Computed values

Task: estimate the transition-state theory on r2SCAN+rVV10 result for the reaction MoO2Cl2 → MoO2Cl2* (between the inhibitors) at a full inhibitor layer of bis(dimethylamino)dimethylsilane (bound by SiMe2(NMe2)2 → SiC6H17N2* + ½ H2; 1.9 per nm²) on clean Ru(0001) (1.57 nm² slab cell, gas phase at 10 Pa) (remark: not checked against measurements; from a constrained structure, not a true saddle; the inhibitors move aside, over an unknown barrier; the top may be a constrained point on the way into the layer; with estimated vibrations).
Answer: base-10 logarithm of the reverse rate coefficient in s⁻¹ at 400 °C -2.3 and log10 of the reaction probability per surface collision at 400 °C 0.0

Q: What does transition-state theory on r2SCAN+rVV10 give for the reaction HfCp(NMe2)3 → C11H22HfN3* + H* (by C-H scission; HfCp(NMe2)3 = (cyclopentadienyl)tris(dimethylamido)hafnium) at a full inhibitor layer of ethanethiol (bound by EtSH → C2H5S* + ½ H2; 6.1 per nm²), less one molecule per cell, on bare W(110) (1.48 nm² cell, gas at 10 Pa) (remark: not checked against measurements; a product has no bond to the surface, and might desorb; with estimated vibrations)?
A: The base-10 logarithm of the reverse rate coefficient in s⁻¹ at 250 °C is 9.1.

Task: estimate the transition-state theory on optB88-vdW//r2SCAN+rVV10 result for the reaction HfCl4 → HfCl3* + Cl* at a full inhibitor layer of butanethiol (bound by BuSH → C4H9S* + ½ H2; 6.1 per nm²) on clean Cu(111) (1.48 nm² slab cell, gas phase at 10 Pa) (remark: not checked against measurements; a higher saddle may lie on the way; a product has no bond to the surface, and might desorb; an inhibitor lifts off the surface, over an unknown barrier; includes a rearrangement of the surface; the inhibitors move aside, over an unknown barrier; with estimated vibrations).
Answer: base-10 logarithm of the reverse rate coefficient in s⁻¹ at 250 °C -3.6

Task: estimate the transition-state theory on optB88-vdW//r2SCAN+rVV10 result for the reaction Ru(C6H6)(chd) → Ru(C6H6)* + chd* (Ru(C6H6)(chd) = (benzene)(1,3-cyclohexadiene)ruthenium) on clean Mo(110) (1.12 nm² slab cell, gas phase at 10 Pa) (remark: r2SCAN+rVV10 missed its lab check on sticking probabilities; from a constrained structure, not a true saddle; with estimated vibrations).
Answer: base-10 logarithm of the reverse rate coefficient in s⁻¹ at 250 °C 3.0

Task: estimate the transition-state theory on rev-vdW-DF2//r2SCAN+rVV10 result for the reaction C4H9S* + H2 → BuSH + H* at a full inhibitor layer of butanethiol (bound by BuSH → C4H9S* + ½ H2; 5.6 per nm²) on bare TiN(100) (1.78 nm² cell, gas at 10 Pa) (remark: r2SCAN+rVV10 missed its lab check on layers' densities and losses; a higher saddle may lie on the way; an unconfirmed saddle; with estimated vibrations).
Answer: base-10 logarithm of the reverse rate coefficient in s⁻¹ at 250 °C 12.9 and log10 of the reaction probability per surface collision at 250 °C -9.1

Q: What does transition-state theory on r2SCAN+rVV10 give for the reaction MoF6 → MoF5* + F* at a full inhibitor layer of bis(dimethylamino)dimethylsilane (bound by SiMe2(NMe2)2 + H* → SiC4H12N* + C2H7N; 1.8 per nm²) on a-Al₂O₃ with a surface OH coverage of 7.2 per nm² (1.11 nm² slab cell, gas phase at 10 Pa) (remark: not checked against measurements; from a constrained structure, not a true saddle; in the adsorbed product the ligand only bridges to the surface; one patch of a glass that a learned potential made; other bonds change too; the slab has a lower form; the top may be a constrained point on the way into the layer; with estimated vibrations)?
A: The base-10 logarithm of the reverse rate coefficient in s⁻¹ at 400 °C is -3.1.

Task: estimate the transition-state theory on rev-vdW-DF2//r2SCAN+rVV10 result for the reaction MoF6 → MoF5* + F* on wurtzite CoO(0001) with 5.7 bridging OH per nm² (a model of native cobalt oxide) (1.40 nm² slab cell, gas phase at 10 Pa) (remark: this method missed its lab check on sticking probabilities; a higher saddle may lie on the way; a lower path may exist; a structure isn't fully relaxed; other bonds change too; the saddle may be that of another motion; this method nearly closes the oxide's gap).
Answer: base-10 logarithm of the reverse rate coefficient in s⁻¹ at 250 °C 9.5

Task: estimate the transition-state theory on HSE06-D3(BJ)//r2SCAN+rVV10 result for the reaction O-H* + HfCp(NMe2)3 → O-Hf(C5H5)(NMe2)2* + HNMe2 (HfCp(NMe2)3 = (cyclopentadienyl)tris(dimethylamido)hafnium) at a full inhibitor layer of 1,3-dimethylimidazol-2-ylidene (bound by IMe + H* → C5H9N2*; 0.7 per nm²) on amorphous SiO2 with 4.1 OH per nm² (1.45 nm² cell, gas at 10 Pa) (remark: not checked against measurements; an unconfirmed saddle; one patch of a glass that a learned potential made; the slab has a lower form; with estimated vibrations).
Answer: base-10 logarithm of the reverse rate coefficient in s⁻¹ at 250 °C 5.8 and log10 of the reaction probability per surface collision at 250 °C 0.0

Q: What does transition-state theory on r2SCAN+rVV10 give for the reaction CoCp2 → C10H9Co* + H* (by C-H scission; CoCp2 = bis(cyclopentadienyl)cobalt) at a full inhibitor layer of (dimethylamino)trimethylsilane (bound by SiMe3(NMe2) → SiC5H14N* + ½ H2; 2.0 per nm²) on clean Co(0001) (1.47 nm² slab cell, gas phase at 10 Pa) (remark: not checked against measurements; its electronic state is in doubt; the inhibitors move aside, over an unknown barrier; with estimated vibrations)?
A: The base-10 logarithm of the reverse rate coefficient in s⁻¹ at 250 °C is 5.0.

Task: estimate the transition-state theory on ωB97M-V//r2SCAN+rVV10 result for the reaction Hf(NMe2)4 → HfC8H24N4(H)* (in which the surface's O-H bond parts, with what it took from the surface in brackets; Hf(NMe2)4 = tetrakis(dimethylamido)hafnium) at a full inhibitor layer of aniline (bound by aniline + OH* → C6H6N* + H2O; 4.2 per nm²) on amorphous HfO2 with 6.7 OH per nm² (1.19 nm² cell, gas at 10 Pa) (remark: not checked against measurements; a product has no bond to the surface, and might desorb; one patch of a glass that a learned potential made; with estimated vibrations).
Answer: base-10 logarithm of the reverse rate coefficient in s⁻¹ at 250 °C 5.5

Q: What does transition-state theory on rev-vdW-DF2//r2SCAN+rVV10 give for the reaction BCl3 → BCl2* + Cl* (with further changes of bonds, opening one of the surface's Si-Ge bonds) on dimerized (100) face of Si₀.₅Ge₀.₅ (2×1 reconstruction, every dimer atom singly Cl-terminated) (1.22 nm² slab cell, gas phase at 10 Pa) (remark: this method missed its lab check on sticking probabilities; one random arrangement of the alloy; other bonds change too)?
A: The base-10 logarithm of the reverse rate coefficient in s⁻¹ at 250 °C is 7.2.

Task: estimate the transition-state theory on r2SCAN+rVV10 result for the reaction Mo(NtBu)2(NMe2)* + H2 → MoH(NtBu)2* + HNMe2 on amorphous Si3N4 with 4.3 NH2 and 4.3 NH per nm², carrying the product of N-H* + Mo(NtBu)2(NMe2)2 → N-Mo(NtBu)2(NMe2)* + HNMe2 (2.33 nm² slab cell, gas phase at 10 Pa) (remark: not checked against measurements; its edge-sharing tetrahedra may be unusually reactive; one patch of a glass that a learned potential made; the reference surface relaxed to a lower form; the slab has a lower form).
Answer: base-10 logarithm of the reverse rate coefficient in s⁻¹ at 250 °C 4.8 and log10 of the reaction probability per surface collision at 250 °C -15.4

Q: What does transition-state theory on optB88-vdW//r2SCAN+rVV10 give for the reaction MoCl5 → MoCl4* + Cl* at a full inhibitor layer of acetylacetone (enol) (bound by Hacac → C5H7O2* + H*; 2.6 per nm²) on bare (001) face of TiSi₂ in the C54 structure (Strukturbericht notation) (1.57 nm² slab cell, gas phase at 10 Pa) (remark: not checked against measurements; an unconfirmed saddle; each molecule is taken to wait as the bound ion; its electronic state is in doubt; other bonds change too; the inhibitors move aside, over an unknown barrier; the slab has a lower form; with estimated vibrations)?
A: The base-10 logarithm of the reverse rate coefficient in s⁻¹ at 400 °C is 12.1.

Task: estimate the transition-state theory on HSE06-D3(BJ)//r2SCAN+rVV10 result for the reaction O-H* + Ru(PhEt)(Et-chd) → O-Ru(PhEt)(Et-chd·H)* (Ru(PhEt)(Et-chd) = (1-ethyl-1,4-cyclohexadiene)(ethylbenzene)ruthenium) on model native oxide of Cu: Cu₂O(100), bridging OH coverage 5.6 per nm² (1.43 nm² slab cell, gas phase at 10 Pa) (remark: r2SCAN+rVV10 missed its lab check on sticking probabilities; a lower path may exist).
Answer: base-10 logarithm of the reverse rate coefficient in s⁻¹ at 250 °C 4.6

Task: estimate the transition-state theory on HSE06-D3(BJ)//r2SCAN+rVV10 result for the reaction Si-H* + Hf(MeCp)2Me2 → Si-Hf(MeCp)2Me* + CH4 (Hf(MeCp)2Me2 = dimethylbis(methylcyclopentadienyl)hafnium) on Si(100)-(2×1), with one H on each dimer atom (1.18 nm² cell, gas at 10 Pa) (remark: r2SCAN+rVV10 missed its lab check on sticking probabilities).
Answer: base-10 logarithm of the reverse rate coefficient in s⁻¹ at 250 °C -7.5 and log10 of the reaction probability per surface collision at 250 °C -8.9

Task: estimate the transition-state theory on HSE06-D3(BJ)//r2SCAN+rVV10 result for the reaction [C4H9O3P]H* + HfCl4 → [C4H9O3P]HfCl3* + HCl at a full inhibitor layer of butylphosphonic acid (bound by BuPO3H2 + OH* → PC4H10O3* + H2O; 3.4 per nm²) on amorphous MoO₃ with 4.1 OH/nm² (model of the native oxide on Mo) (1.46 nm² slab cell, gas phase at 10 Pa) (remark: not checked against measurements; a chelated product may be lower; from a constrained structure, not a true saddle; one patch of a glass that a learned potential made; with estimated vibrations).
Answer: base-10 logarithm of the reverse rate coefficient in s⁻¹ at 250 °C 10.0

Task: estimate the transition-state theory on ωB97M-V//r2SCAN+rVV10 result for the reaction [C4H12NSi]H* + MoO2Cl2 → [C4H12NSi]MoO2Cl* + HCl at a full inhibitor layer of bis(dimethylamino)dimethylsilane (bound by SiMe2(NMe2)2 + 2 H* → SiC4H13N* + C2H7N; 2.0 per nm²) on amorphous WO3 with 4.1 OH per nm² (a model of tungsten's native oxide) (1.46 nm² cell, gas at 10 Pa) (remark: not checked against measurements; a product has no bond to the surface, and might desorb; from a constrained structure, not a true saddle; one patch of a glass that a learned potential made; other bonds change too; the reference layer relaxed to a lower form; with estimated vibrations).
Answer: base-10 logarithm of the reverse rate coefficient in s⁻¹ at 400 °C 8.0